Simulation summary

wurtzite GaN (space group P63mc), B on Ga's site next to Mn on Ga's site, charge +1, spin 3/2, about C1 symmetry, nucleus: Ga with 4 N at 1.94 to 1.98 Å, 3.12 Å from the atom with the most spin / DD-PBE0 on HSE06 geometries / CQ(⁶⁹Ga): 12.1 MHz / net spin within the atom's Voronoi cell: 0.011 electrons